Computed values

r²SCAN run on CuPt-ordered InAs0.5Sb0.5 finished: lattice parameter a = 4.481 Å, lattice constant c = 21.98 Å, mass density = 5.558 g cm⁻³, avg. NN distance rNN = 2.697 Å, shortest interatomic distance = 2.646 Å
SevenNet-0 (machine-learned potential) run on CrTi3Cu2S8 (No. 166) finished: incompressibility = 90 GPa
GGA-PBE run on Zr2Hf2CN3 (No. 166), B substituting for N (BN) (next to 3 Hf and 3 Zr), 1 out of 12 finished: density of states N(E) averaged over approximately EF ± 0.4 eV = 0.283 states/eV per atom
GGA-PBE run on TiGeO4 (Cmmm), (010) surface, 6.5 Å film finished: avg. NN distance rNN = 1.857 Å, vertical distance between the film's topmost and bottommost nuclei = 6.019 Å, shortest interatomic distance = 1.804 Å
GGA-PBE run on WNbTaP3 (No. 38) finished: density of states N(E) averaged over approximately EF ± 0.4 eV = 0.337 states/eV per atom
r²SCAN run on Li4PH (I41/a), (001) surface, 9.0 Å film finished: vertical distance between the film's topmost and bottommost nuclei = 7.614 Å, shortest interatomic distance = 1.810 Å
LAK run on SnNi2Nb8Si (No. 89) (remark: doubtful: it includes the strain energy of another functional's geometry) finished: formation enthalpy = -0.11 eV per atom
LAK run on TeSe5 (C2) finished: hole effective mass mh* harmonically averaged over directions = 0.354 m_0
PET-OMat-S+D3(BJ) (machine-learned potential) run on Zn2Cd2MgTe5 (No. 160) finished: G_VRH = 14.40 GPa, VRH Young's modulus = 38.77 GPa, elastic modulus C11 = 64.16 GPa, elastic modulus C12 = 31.59 GPa, elastic modulus C13 = 28.54 GPa, elastic modulus C33 = 74.31 GPa
GGA-PBE run on PtFeGeSi (No. 4) (remark: doubtful) finished: min. optical phonon freq. at Γ (imag. as negative) = 59.98 cm⁻¹
r2SCAN0+D4 run on fluorite calcium fluoride, S substituting for F (SF), 1 out of 32 finished: calculated largest Eg near the Fermi energy = 6.200 eV, calculated energy gap between occupied and unoccupied states = 0.000 eV, total magnetic moment per cell = 1 μ_B, maximum local spin moment = 0.649 μ_B; vs measured: undoped CaF2 (Fm-3m): band gap = 12.6 eV
DFT-LDA run on Ni2Ge (dinickel germanide) (No. 194), (10-10) slab, d_slab = 10.3 Å (remark: doubtful: it includes the strain energy of another functional's geometry) finished: surface energy σ = 2.15 J/m^2
GGA-PBE run on ordered Hf0.75Zr0.25O2 (No. 121), neutral Hf vacancy defect (VHf) (site 2 of 2), vs. pure elements, 48 atoms/cell finished: ΔEf = 16.02 eV
r²SCAN run on Ti3C2Si (No. 194), P substituting for C (PC), 1 out of 16 finished: substitution energy = 1.42 eV
r²SCAN run on FeNi (001) (No. 51), d_slab = 17.2 Å finished: work function φ = 4.60 eV
GGA-PBEsol run on PtGe2 (platinum digermanide) (No. 58), (100) slab, d_slab = 5.8 Å finished: work function φ = 4.59 eV